DFT results

We ran rev-vdW-DF2 on an ordered monolayer of the phosphonic acid C11H25O4P (R-PO(OH)2 → RPO3H* + ½ H2, R = 11-hydroxyundecyl) on clean Co(0001) (remark: this kind of calculation missed its lab check) and found that its surface coverage that minimizes the energy per molecule (out of 3.17, 3.81 and 4.76) is 4.76 molecules/nm². We ran BEEF-vdW on rev-vdW-DF2 geometries on an ordered monolayer of the amine C18H39N (R-NH2 → RNH2*, R = octadecyl) on clean monoclinic WO3(001) (remark: this kind of calculation missed its lab check) and found that its surface coverage giving the lowest energy per molecule, out of 1.84 and 3.69 is 3.69 molecules/nm². We ran r2SCAN+rVV10 on rev-vdW-DF2 geometries on an ordered monolayer of the silanetriol C11H27NO3Si (O-H* + R-Si(OH)3 → O-Si(OH)2R* + H2O, R = 11-aminoundecyl) on silanol-terminated (101) alpha-cristobalite SiO2 with 4.9 Q³ Si-OH sites per nm² (remark: this kind of calculation missed its lab check; the silanes aren't cross-linked) and found that its surface coverage giving the lowest energy per molecule, out of 2.45 and 4.9 is 2.45 molecules/nm². When an ordered monolayer of the phosphonic acid C18H39O3P (R-PO(OH)2 → RPO3* + H2, R = octadecyl) on clean W(110) is calculated with BEEF-vdW on rev-vdW-DF2 geometries (remark: this kind of calculation missed its lab check), the surface coverage that minimizes the energy per molecule (out of 3.54, 4.04 and 4.72) is 4.72 molecules/nm². When an ordered monolayer of the phosphonic acid C10H6F17O3P (R-PO(OH)2 → RPO3H* + H*, R = 1H,1H,2H,2H-perfluorodecyl, H* on a surface anion) on clean Cu2O(111) surface is calculated with BEEF-vdW on rev-vdW-DF2 geometries (remark: this kind of calculation missed its lab check; a non-stoichiometric surface may be more stable; at one density or more, includes a rearrangement of the surface; at one density or more, a proton has passed between the heads, so the equation gives their average form; at one density or more, protons moved, so the layer isn't quite the equation's product), the surface coverage that minimizes the energy per molecule (out of 1.61, 2.15 and 3.23) is 3.23 molecules/nm². When an ordered monolayer of the thiol C4H10S (R-SH → RS* + H*, R = butyl, H* on a surface anion) on clean monoclinic HfO2(-111) is calculated with r2SCAN+rVV10 on rev-vdW-DF2 geometries (remark: this kind of calculation missed its lab check; at one density or more, protons moved, so the layer isn't quite the equation's product), the surface coverage giving the lowest energy per molecule, out of 2.29 and 4.58 is 2.29 molecules/nm². We ran rev-vdW-DF2 on an ordered monolayer of the carboxylic acid C3H6O2 (R-COOH → RCOO* + H*, R = ethyl, H* on a surface anion) on bare anatase TiO2(101) (remark: this kind of calculation missed its lab check; at one density or more, protons moved, so the layer isn't quite the equation's product) and found that its surface coverage that minimizes the energy per molecule (out of 2.58, 3.45 and 5.17) is 3.45 molecules/nm². We ran r2SCAN+rVV10 on rev-vdW-DF2 geometries on an ordered monolayer of the alkene C8H7F9 (Si-H* + R-CH=CH2 → Si-CH2CH2R*, R = 1H,1H,2H,2H-perfluorohexyl) on Si(100)-(2×1), with one H on each dimer atom (remark: this kind of calculation missed its lab check) and found that its surface coverage giving the lowest energy per molecule, out of 2.26 and 3.38 is 3.38 molecules/nm².